DFT results

## SrMgHfZrSb4 (space group P-1, #2)
DFT (PBEsol) results
alloy formation enthalpy from the P2/m parent compounds Mg2HfZrSb4 and Sr2HfZrSb4: 23.75 meV atom⁻¹

## SrMg3Hf2Zr2Sb8 (space group C2/m, #12)
DFT (r2SCAN) results
alloy formation enthalpy from the P2/m parent compounds Mg2HfZrSb4 and Sr2HfZrSb4: 31.33 meV atom⁻¹

## Sr3MgHf2Zr2Sb8 (space group C2/m)
DFT (PBEsol) results
alloy formation enthalpy from the P2/m parent compounds Mg2HfZrSb4 and Sr2HfZrSb4: 18.65 meV atom⁻¹